First-principles data

We ran PBEsol on the HfSiC2(11-20) surface [P3m1] (8.2 Å film) and found that its VBM depth below vacuum is 3.7 eV.

We ran PBEsol on the (010) surface of Nb6AsP5 [Imm2] (10.0 Å film) and found that its D(E) averaged from about 0.2 eV below to about 0.2 eV above EF is 0.580 states/eV per atom.

We ran PBE+D3(BJ) on the (10-11) surface of akimotoite (magnesium metasilicate) (7.8 Å film) and found that its electron affinity χ is 2.2 eV.

When Cd_Al (site 5 of 8) in ordered AlSe0.625S0.375 [P3m1] (1 in 24) is calculated with PBE+D3(BJ), the theoretical max. energy gap near EF is 0.663 eV and the theoretical E_LUMO − E_HOMO is 0.000 eV.